CoNiAgAl3 (I4/mmm) was studied in PBEsol+SOC (remark: doubtful: it includes the strain energy of another functional's geometry), where its mixing enthalpy with respect to P4/mmm Co2AgAl3 and P4/mmm Ni2AgAl3 equals 14.17 meV/atom.